a zero-bias junction of FE Hf0.5Zr0.5O2(001) (Pca2_1) with Ti-terminated TiN(111) on both sides (8 cation planes thick, ordered alloy, at -1% biaxial strain, rock-salt TiN strained to fit the film, abrupt single-domain model, polarization counted from cubic fluorite, planes counted from the interface that the polarization points away from) was studied in r2SCAN+rVV10 (remark: not checked against measurements), where its out-of-plane polar off-centering of cations relative to anions in cation plane 2 equals 0.28 Å, its out-of-plane polar off-centering of cations relative to anions in cation plane 3 equals 0.29 Å, its out-of-plane polar off-centering of cations relative to anions in cation plane 4 equals 0.29 Å, its out-of-plane polar off-centering of cations relative to anions in cation plane 5 equals 0.30 Å, its out-of-plane polar off-centering of cations relative to anions in cation plane 6 equals 0.30 Å and its out-of-plane polar off-centering of cations relative to anions in cation plane 7 equals 0.29 Å.
Within r2SCAN+rVV10, a shorted metal-ferroelectric-metal structure of Pca2_1 Hf0.5Zr0.5O2(001) with Ru(0001) as top and bottom electrodes (8 cation planes thick, ordered alloy, hcp Ru strained to fit the film, abrupt single-domain model, polarization counted from cubic fluorite, polarized from bottom to top, with one O vacancy in the outermost layer at the bottom interface, one per 79 Å², neutral cell, planes counted from the interface that the polarization points away from) (remark: not checked against measurements; the electrode is strained by up to 5.9%) is found to have an out-of-plane polar off-centering of cations relative to anions in cation plane 2 of 0.32 Å, an out-of-plane polar off-centering of cations relative to anions in cation plane 3 of 0.32 Å, an out-of-plane polar off-centering of cations relative to anions in cation plane 4 of 0.32 Å, an out-of-plane polar off-centering of cations relative to anions in cation plane 5 of 0.33 Å, an out-of-plane polar off-centering of cations relative to anions in cation plane 6 of 0.33 Å and an out-of-plane polar off-centering of cations relative to anions in cation plane 7 of 0.35 Å.
the MoSi2(001)/Pca2_1-Hf0.5Zr0.5O2(001)/MoSi2(001) junction in short circuit with Si termination of both electrodes (8 cation planes thick, ordered alloy, tetragonal MoSi2 strained to fit the film, abrupt single-domain model, polarization counted from cubic fluorite, polarized from bottom to top, with one O vacancy in the outermost layer at the bottom interface, one per 53 Å², neutral cell, planes counted from the interface that the polarization points away from) was studied in r2SCAN+rVV10 (remark: not checked against measurements), where its out-of-plane polar off-centering of cations relative to anions in cation plane 2 equals 0.33 Å, its out-of-plane polar off-centering of cations relative to anions in cation plane 3 equals 0.34 Å, its out-of-plane polar off-centering of cations relative to anions in cation plane 4 equals 0.34 Å, its out-of-plane polar off-centering of cations relative to anions in cation plane 5 equals 0.34 Å, its out-of-plane polar off-centering of cations relative to anions in cation plane 6 equals 0.35 Å and its out-of-plane polar off-centering of cations relative to anions in cation plane 7 equals 0.36 Å.
Within r2SCAN+rVV10, a shorted metal-ferroelectric-metal structure of Pca2_1 Hf0.5Zr0.5O2(001) with Pt(111) as top and bottom electrodes (8 cation planes thick, ordered alloy, fcc Pt strained to fit the film, abrupt single-domain model, polarization counted from cubic fluorite, polarized from bottom to top, with one O moved from the film's outermost layer into the electrode at the top interface, one per 53 Å², neutral cell, planes counted from the interface that the polarization points away from) (remark: not checked against measurements; the electrode is strained by up to 5.7%) is found to have an out-of-plane polar off-centering of cations relative to anions in cation plane 2 of 0.28 Å, an out-of-plane polar off-centering of cations relative to anions in cation plane 3 of 0.29 Å, an out-of-plane polar off-centering of cations relative to anions in cation plane 4 of 0.29 Å, an out-of-plane polar off-centering of cations relative to anions in cation plane 5 of 0.29 Å, an out-of-plane polar off-centering of cations relative to anions in cation plane 6 of 0.30 Å and an out-of-plane polar off-centering of cations relative to anions in cation plane 7 of 0.31 Å.
Within r2SCAN+rVV10, a shorted metal-ferroelectric-metal structure of Pca2_1 Hf0.5Zr0.5O2(001) with Mo(110) as top and bottom electrodes (4 cation planes thick, ordered alloy, bcc Mo strained to fit the film, abrupt single-domain model, polarization counted from cubic fluorite, planes counted from the interface that the polarization points away from) (remark: not checked against measurements) is found to have an out-of-plane polar off-centering of cations relative to anions in cation plane 2 of 0.27 Å and an out-of-plane polar off-centering of cations relative to anions in cation plane 3 of 0.28 Å.
Within r2SCAN+rVV10, a shorted capacitor of polar (Pca21) Hf0.5Zr0.5O2 (001) between Nb(110) electrodes (8 cation planes thick, ordered alloy, bcc Nb strained to fit the film, abrupt single-domain model, polarization counted from cubic fluorite, planes counted from the interface that the polarization points away from) (remark: not checked against measurements) is found to have an out-of-plane polar off-centering of cations relative to anions in cation plane 2 of 0.27 Å, an out-of-plane polar off-centering of cations relative to anions in cation plane 3 of 0.28 Å, an out-of-plane polar off-centering of cations relative to anions in cation plane 4 of 0.29 Å, an out-of-plane polar off-centering of cations relative to anions in cation plane 5 of 0.29 Å, an out-of-plane polar off-centering of cations relative to anions in cation plane 6 of 0.29 Å and an out-of-plane polar off-centering of cations relative to anions in cation plane 7 of 0.30 Å.
a shorted capacitor of polar (Pca21) Hf0.5Zr0.5O2 (001) between Ni(001) electrodes (8 cation planes thick, ordered alloy, fcc Ni strained to fit the film, abrupt single-domain model, polarization counted from cubic fluorite, planes counted from the interface that the polarization points away from) was studied in r2SCAN+rVV10 (remark: not checked against measurements), where its out-of-plane polar off-centering of cations relative to anions in cation plane 2 equals 0.30 Å, its out-of-plane polar off-centering of cations relative to anions in cation plane 3 equals 0.31 Å, its out-of-plane polar off-centering of cations relative to anions in cation plane 4 equals 0.31 Å, its out-of-plane polar off-centering of cations relative to anions in cation plane 5 equals 0.31 Å, its out-of-plane polar off-centering of cations relative to anions in cation plane 6 equals 0.32 Å and its out-of-plane polar off-centering of cations relative to anions in cation plane 7 equals 0.34 Å.
Within r2SCAN+rVV10, a shorted capacitor of polar (Pca21) Hf0.5Zr0.5O2 (001) between Rh(110) electrodes (8 cation planes thick, ordered alloy, fcc Rh strained to fit the film, abrupt single-domain model, polarization counted from cubic fluorite, polarized from bottom to top, with one O vacancy in the outermost layer at the top interface, one per 79 Å², neutral cell, planes counted from the interface that the polarization points away from) (remark: not checked against measurements) is found to have an out-of-plane polar off-centering of cations relative to anions in cation plane 2 of 0.29 Å, an out-of-plane polar off-centering of cations relative to anions in cation plane 3 of 0.30 Å, an out-of-plane polar off-centering of cations relative to anions in cation plane 4 of 0.30 Å, an out-of-plane polar off-centering of cations relative to anions in cation plane 5 of 0.30 Å, an out-of-plane polar off-centering of cations relative to anions in cation plane 6 of 0.30 Å and an out-of-plane polar off-centering of cations relative to anions in cation plane 7 of 0.32 Å.
a Pca2_1 ZrO2(001) ferroelectric capacitor with NiAl(110) top and bottom electrodes in short circuit (8 cation planes thick, CsCl-type NiAl strained to fit the film, abrupt single-domain model, polarization counted from cubic fluorite, planes counted from the interface that the polarization points away from) was studied in r2SCAN+rVV10 (remark: not checked against measurements; the electrode is strained by up to 7.8%; an electrode reconstructed), where its out-of-plane polar off-centering of cations relative to anions in cation plane 2 equals 0.27 Å, its out-of-plane polar off-centering of cations relative to anions in cation plane 3 equals 0.28 Å, its out-of-plane polar off-centering of cations relative to anions in cation plane 4 equals 0.28 Å, its out-of-plane polar off-centering of cations relative to anions in cation plane 5 equals 0.28 Å, its out-of-plane polar off-centering of cations relative to anions in cation plane 6 equals 0.29 Å and its out-of-plane polar off-centering of cations relative to anions in cation plane 7 equals 0.29 Å.
a shorted metal-ferroelectric-metal structure of Pca2_1 ZrO2(001) with Ir(111) as top and bottom electrodes (8 cation planes thick, fcc Ir strained to fit the film, abrupt single-domain model, polarization counted from cubic fluorite, planes counted from the interface that the polarization points away from) was studied in r2SCAN+rVV10 (remark: not checked against measurements; the electrode is strained by up to 6.2%), where its out-of-plane polar off-centering of cations relative to anions in cation plane 2 equals 0.26 Å, its out-of-plane polar off-centering of cations relative to anions in cation plane 3 equals 0.28 Å, its out-of-plane polar off-centering of cations relative to anions in cation plane 4 equals 0.28 Å, its out-of-plane polar off-centering of cations relative to anions in cation plane 5 equals 0.29 Å, its out-of-plane polar off-centering of cations relative to anions in cation plane 6 equals 0.30 Å and its out-of-plane polar off-centering of cations relative to anions in cation plane 7 equals 0.31 Å.
Within r2SCAN+rVV10, a (001) slab of ZrO2 in the polar orthorhombic Pca2_1 phase between the NiO2 faces of shorted LaNiO3(001) electrodes (8 cation planes thick, cubic perovskite LaNiO3 strained to fit the film, abrupt single-domain model, polarization counted from cubic fluorite, planes counted from the interface that the polarization points away from) (remark: not checked against measurements; the electrode is strained by up to 5.7%; an electrode reconstructed) is found to have an out-of-plane polar off-centering of cations relative to anions in cation plane 2 of 0.23 Å, an out-of-plane polar off-centering of cations relative to anions in cation plane 3 of 0.27 Å, an out-of-plane polar off-centering of cations relative to anions in cation plane 4 of 0.28 Å, an out-of-plane polar off-centering of cations relative to anions in cation plane 5 of 0.28 Å, an out-of-plane polar off-centering of cations relative to anions in cation plane 6 of 0.29 Å and an out-of-plane polar off-centering of cations relative to anions in cation plane 7 of 0.31 Å.
a shorted metal-ferroelectric-metal structure of Pca2_1 HfO2(001) with Cu(111) as top and bottom electrodes (8 cation planes thick, fcc Cu strained to fit the film, abrupt single-domain model, polarization counted from cubic fluorite, planes counted from the interface that the polarization points away from) was studied in r2SCAN+rVV10 (remark: not checked against measurements; the electrode is strained by up to 5.3%), where its out-of-plane polar off-centering of cations relative to anions in cation plane 2 equals 0.29 Å, its out-of-plane polar off-centering of cations relative to anions in cation plane 3 equals 0.31 Å, its out-of-plane polar off-centering of cations relative to anions in cation plane 4 equals 0.31 Å, its out-of-plane polar off-centering of cations relative to anions in cation plane 5 equals 0.31 Å, its out-of-plane polar off-centering of cations relative to anions in cation plane 6 equals 0.32 Å and its out-of-plane polar off-centering of cations relative to anions in cation plane 7 equals 0.35 Å.
Within r2SCAN+rVV10, a Pca2_1 HfO2(001) ferroelectric capacitor with RuAl(110) top and bottom electrodes in short circuit (8 cation planes thick, CsCl-type RuAl strained to fit the film, abrupt single-domain model, polarization counted from cubic fluorite, planes counted from the interface that the polarization points away from) (remark: not checked against measurements) is found to have an out-of-plane polar off-centering of cations relative to anions in cation plane 2 of 0.30 Å, an out-of-plane polar off-centering of cations relative to anions in cation plane 3 of 0.31 Å, an out-of-plane polar off-centering of cations relative to anions in cation plane 4 of 0.31 Å, an out-of-plane polar off-centering of cations relative to anions in cation plane 5 of 0.32 Å, an out-of-plane polar off-centering of cations relative to anions in cation plane 6 of 0.32 Å and an out-of-plane polar off-centering of cations relative to anions in cation plane 7 of 0.33 Å.
Within r2SCAN+rVV10, a zero-bias junction of FE ZrO2(001) (Pca2_1) with B-terminated ZrB2(0001) on both sides (8 cation planes thick, AlB2-type ZrB2 strained to fit the film, abrupt single-domain model, polarization counted from cubic fluorite, planes counted from the interface that the polarization points away from) (remark: not checked against measurements) is found to have an out-of-plane polar off-centering of cations relative to anions in cation plane 2 of 0.30 Å, an out-of-plane polar off-centering of cations relative to anions in cation plane 3 of 0.32 Å, an out-of-plane polar off-centering of cations relative to anions in cation plane 4 of 0.32 Å, an out-of-plane polar off-centering of cations relative to anions in cation plane 5 of 0.33 Å, an out-of-plane polar off-centering of cations relative to anions in cation plane 6 of 0.34 Å and an out-of-plane polar off-centering of cations relative to anions in cation plane 7 of 0.34 Å.
Within r2SCAN+rVV10, a zero-bias junction of FE Hf0.5Zr0.5O2(001) (Pca2_1) with B-terminated ZrB2(0001) on both sides (8 cation planes thick, ordered alloy, AlB2-type ZrB2 strained to fit the film, abrupt single-domain model, polarization counted from cubic fluorite, planes counted from the interface that the polarization points away from) (remark: not checked against measurements) is found to have an out-of-plane polar off-centering of cations relative to anions in cation plane 2 of 0.31 Å, an out-of-plane polar off-centering of cations relative to anions in cation plane 3 of 0.33 Å, an out-of-plane polar off-centering of cations relative to anions in cation plane 4 of 0.33 Å, an out-of-plane polar off-centering of cations relative to anions in cation plane 5 of 0.34 Å, an out-of-plane polar off-centering of cations relative to anions in cation plane 6 of 0.35 Å and an out-of-plane polar off-centering of cations relative to anions in cation plane 7 of 0.33 Å.
Within r2SCAN+rVV10, a Pca2_1 Hf0.5Zr0.5O2(001) ferroelectric capacitor with CoAl(110) top and bottom electrodes in short circuit (8 cation planes thick, ordered alloy, CsCl-type CoAl strained to fit the film, abrupt single-domain model, polarization counted from cubic fluorite, polarized from bottom to top, with one O moved from the film's outermost layer into the electrode at the top interface, one per 79 Å², neutral cell, planes counted from the interface that the polarization points away from) (remark: not checked against measurements; the electrode is strained by up to 6.9%) is found to have an out-of-plane polar off-centering of cations relative to anions in cation plane 2 of 0.31 Å, an out-of-plane polar off-centering of cations relative to anions in cation plane 3 of 0.32 Å, an out-of-plane polar off-centering of cations relative to anions in cation plane 4 of 0.32 Å, an out-of-plane polar off-centering of cations relative to anions in cation plane 5 of 0.33 Å, an out-of-plane polar off-centering of cations relative to anions in cation plane 6 of 0.33 Å and an out-of-plane polar off-centering of cations relative to anions in cation plane 7 of 0.33 Å.